{"formula": "Sr16Ni15RhO48", "sg": "Cm", "xc": "r²SCAN+U", "remark": "the magnetic order is undecided", "magnetic moment [μB per atom]": 0.01}
{"formula": "Na3Sn4S8", "sg": "C2/m", "xc": "r²SCAN+rVV10", "magnetic moment [μB per atom]": 0.00}